DFT results

perovskite-type BaTiO3, (001) film at -2% biaxial strain, space group P4mm, pseudocubic axes a ≤ b by r2SCAN+rVV10 (remark: not checked against measurements) → unit cell parameter a 3.926 angstrom, lattice constant b 3.926 angstrom, lattice parameter c 4.131 angstrom, V_cell/Z 63.66 Å3, average bond angle at the anions bridging octahedra 173.3 °
nitrogen substituting for oxygen in amorphous indium gallium zinc oxide (In:Ga:Zn = 4:1:1), at an O site originally bonded to In at 2.12 Å, In at 2.15 Å, In at 2.17 Å, In at 2.20 Å by HISS (remark: a learned potential made the glass; not checked against measurements, and a related check on crystals missed; one site in one model) → E_CBM - E(-/+) 1.15 eV, E(-/+) - E_VBM 1.83 eV
pristine AlN(10-10), Cl atom (bonded to Si, and to Al of the surface; one of 2 alike) of intact adsorbed SiH2Cl2, coverage 1.08 per nm² by r2SCAN ΔSCF on r2SCAN+rVV10 geometries (remark: not checked against measurements; at best metastable, as a reacted form is lower) → Cl 2p3/2 BE shift (reference: Cl attached to Si in SiH2Cl2 vapor) 0.05 eV, initial-state contribution to the Cl 2p3/2 core-level shift relative to Cl bonded to Si in gas-phase SiH2Cl2 1.63 eV, Cl 2p3/2 BE shift due to final-state effects, referenced to Cl bound to Si in SiH2Cl2 vapor -1.58 eV
amorphous In-Ga oxide (In:Ga = 2:1), In atom (bonded to 5 O; 2.61 Å from the defect) at interstitial H (charge -1; as H on metal; nearest metals In at 1.9 Å, Ga at 2.4 Å, In at 2.6 Å, Ga at 2.9 Å and In at 3.0 Å) by r2SCAN (remark: such values missed their lab check, which had only other elements; a learned potential made the glass; usually not the lowest form at this charge) → indium-115 quadrupolar coupling C_Q 178 MHz, electric-field-gradient (EFG) asymmetry η 0.56
silver (Fm-3m), vacancy-assisted diffusion of substitutional Zr on Ag sites, path: the lowest for long-range travel by RPBE (remark: a rival form or path lies close; the same calculation in PBEsol missed its lab check) → migration volume ΔV_m = ∂E_m/∂P -0.2 Å3, rate of change of the diffusion barrier with equibiaxial tensile strain in the (111) plane, lowest value over orientations -18 meV/%, dE_m/dε for in-plane biaxial strain, (111) plane (ε > 0 in tension, max. over orientations) 19 meV/%, lower limit over orientations of the slope of hopping barrier versus tensile strain, uniaxial loading along [100] -50 meV/%, (∂E_m/∂ε)_max over orientations, uniaxial stress along [100], tension positive 25 meV/%
amorphous InGaZnO4 of low density (5.24 g/cm³), O atom (bonded to 2 In and 1 Zn at 1.92 to 2.05 Å), defect-free, quenched sample 1 by r2SCAN (remark: such values missed their lab check; a learned potential made the glass; the sign means little, as η is near 1) → ¹⁷O quadrupolar coupling constant C_Q -5.28 MHz, electric-field-gradient (EFG) asymmetry η 0.94
antimony substituted for silicon at the (112)[1-10] symmetrical tilt grain boundary in C11b-structured MoSi2, substituting on the most compressed Si site, one solute atom per 0.82 nm² by r2SCAN (remark: not checked against measurements) → segregation energy relative to a substitutional site in bulk MoSi2 (negative = favorable segregation) 0.30 eV
amorphous Ga2O3, O atom (bonded to 3 Ga; 3.10 Å from the defect) at an O vacancy (charge 0; the missing O was bonded to 3 Ga; nearest metals Ga at 1.5 Å, Ga at 1.6 Å, Ga at 2.2 Å, Ga at 3.4 Å and Ga at 3.5 Å) by HSE06 on r2SCAN geometries (remark: such values missed their lab check; a learned potential made the glass) → ¹⁷O quadrupolar coupling constant C_Q 5.72 MHz
solid Al2(NEt2)2(tBu)2Cl2, molecular crystal, space group P-1, 1 formula unit per primitive cell, hypothetical packing copied from the Ga analogue by r2SCAN-D4//rev-vdW-DF2 (remark: the same calculation in rev-vdW-DF2 missed its lab check on differences between like compounds; melting and decomposition are ignored; this method overstates metal-organics' vapor pressures, on average over tenfold) → vapour pressure at 25 °C expressed as log₁₀(p/Pa) -3.4, vapour pressure at 150 °C expressed as log₁₀(p/Pa) 2.7, vapour pressure at 200 °C expressed as log₁₀(p/Pa) 4.2, vapour pressure at 250 °C expressed as log₁₀(p/Pa) 5.4, equilibrium sublimation temperature at p = 1 Torr 407 K
a-SiO2 (4.1 OH/nm²), bis(acetylacetonato)dicarbonylruthenium adsorbed on a full inhibitor layer of bis(dimethylamino)dimethylsilane (bound by SiMe2(NMe2)2 + H* → SiC4H12N* + C2H7N; 2.1 per nm²), less one molecule per cell,, 1.45 nm² cell, gas at 10 Pa by transition-state theory on rev-vdW-DF2//r2SCAN+rVV10 (remark: not checked against measurements; one patch of a glass that a learned potential made; the reference layer relaxed to a lower form; the slab has a lower form; with estimated vibrations) → log10 θ_mol,eq (fractional, non-reactive) at 250 °C -6.5
m-hafnium oxide, Li_i, charge 0, spin 1/2, about C1 symmetry, nucleus: Hf with 7 O at 2.05 to 2.26 Å and 1 Li at 2.43 Å, with the most spin by PBEsol on HSE06 geometries (remark: this charge is never the stable one) → integrated spin magnetization in the atom's Voronoi volume 0.233 electrons
amorphous InGaZnO_x (In/Ga/Zn molar ratio 1/2/1), Zn atom (neighbours O at 1.94, 1.94 and 1.96 Å; H at 1.74 Å; nearest metal Zn at 3.14 Å; 1.74 Å from the defect) at an O vacancy holding one H (charge +1; as H on metal; the missing O was bonded to 1 In, 2 Ga and 1 Zn; nearest metals Zn at 1.9 Å, In at 2.0 Å, Ga at 2.4 Å, Ga at 2.9 Å and Ga at 3.2 Å) by r2SCAN (remark: not checked against measurements; a learned potential made the glass; includes a lasting rearrangement of the glass; without the cell's charged background, about 0.2 eV higher per unit of positive charge; with the core hole its sign may differ) → initial-state zinc 1s core-electron binding energy minus its mean value in the film without defects 0.04 eV, initial-state contribution to the Zn 1s binding energy shift, referenced to the same atom with no defect present 0.47 eV